Simulation summary

We ran r²SCAN+rVV10 on the reaction La-O + H2O → La-OH + H-O of one molecule with one La-O bond in amorphous phase of La2Si2O7 (before reaction, with the molecule by one 2.16 Å bond chosen for a low TS, which joins the attacked La (6 O neighbours) and the leaving O (3 La neighbours, at 127° and 138° to the bond)) (remark: a learned potential made the glass; other bonds change too) and found that its net atomic charge on the attacked La (Bader) is 2.19 e, its net Bader charge on the departing O is -1.30 e, its net atomic charge of the molecule's O from Bader analysis is -1.35 e and its AIM charge on the hydrogen atom being transferred is 0.65 e.

We ran r²SCAN+rVV10 on the reaction La-O + NH3 → La-NH2 + H-O of one molecule with one La-O bond in amorphous LaAlO3 (at one 2.28 Å bond picked for a low transition state, with the attacked La bonded to 6 O, and the leaving O to 3 La at angles of 103° and 114° to the bond, before the molecule comes) (remark: a learned potential made the glass) and found that its net atomic charge on the attacked La (Bader) is 2.12 e and its net Bader charge on the departing O is -1.34 e.